formula, system, functional, remark, ω_harm [cm⁻¹]
amorphous SiO₂ surface with 4.1 OH groups per nm², "band of the N-C stretch of CH3 bonded to N (mixed with the C-C stretch of CH3 bonded to C; the lower in wavenumber of 2 such; one mode per cell) at the reacting site before the step (O)2Hf(NEtMe)2* + H2O → (O)2Hf(NEtMe)(OH)* + HNEtMe (earlier: Hf(NEtMe)4 binds at O-H and loses NEtMe as HNEtMe, then the grafted group loses NEtMe as HNEtMe to another O-H), A_cell = 1.5 nm²", rev-vdW-DF2, "such values missed their lab check in r2SCAN+rVV10; one small patch, and a learned potential made the glass", 978